Formula, Space group, System, Functional, Remark, Result
KHg2, -, "(110) slab, approx. thickness 11 Å, Cd instead of the outermost Hg", DFT-r2SCAN, doubtful, DOS near EF (about ±0.2 eV) 0.455 states/eV per atom
orthorhombic K2Au3, "Immm, no. 71", "(1 0 0) surface plane, 7.3 Å slab", DFT-PBE, -, DOS near EF (about ±0.2 eV) 0.351 states/eV per atom
tetragonal PdNiGe, "P4/nmm, no. 129", "(1 0 0) surface plane, 7.3 Å slab", RPBE, -, DOS near EF (about ±0.2 eV) 0.481 states/eV per atom
orthorhombic Ni2Ge, "Pnma, no. 62", "(0 0 1) surface plane, 7.3 Å slab", DFT-PBE, -, DOS near EF (about ±0.2 eV) 0.621 states/eV per atom
HfWC, -, "(11-20) film, about 8 Å thick", rev-vdW-DF2, -, DOS near EF (about ±0.2 eV) 0.711 states/eV per atom
Ru2NiCu, R-3m, "(11-20) surface, 3.9 Å film", DFT-PBE, -, DOS near EF (about ±0.2 eV) 1.842 states/eV per atom
tetragonal Zr3CN2, "I4/mmm, no. 139", "(0 0 1) surface plane, 6.9 Å slab", DFT-r2SCAN, -, DOS near EF (about ±0.2 eV) 0.235 states/eV per atom
orthorhombic ScZrGa2Ge2, "Amm2, no. 38", "(0 1 0) surface plane, 9.7 Å slab", DFT-r2SCAN, -, DOS near EF (about ±0.2 eV) 0.418 states/eV per atom
orthorhombic TiNiSi2, "Pmmn, no. 59", -, RPBE, -, DOS near EF (about ±0.2 eV) 0.373 states/eV per atom
tetragonal ThSbTe, "P4/nmm, no. 129", "(1 0 0) surface plane, 6.6 Å slab", DFT-r2SCAN, -, DOS near EF (about ±0.2 eV) 0.427 states/eV per atom
tetragonal RuNiAl2, "P4/mmm, no. 123", -, DFT-r2SCAN, -, DOS near EF (about ±0.2 eV) 0.330 states/eV per atom; mean carrier speed at the Fermi energy 5.537 10⁵ m/s
rhombohedral CoPtSi4, "R-3m, no. 166", -, DFT-PBEsol, -, DOS near EF (about ±0.2 eV) 0.195 states/eV per atom